{"formula": "ThCd2(11-20) slab", "sg": "P6/mmm, No. 191", "case": "thickness t = 10.0 Å", "xc": "r²SCAN+D3(BJ)-ATM", "remark": "doubtful", "density of states N(E) averaged over approximately EF ± 0.2 eV [states/eV per atom]": 0.797}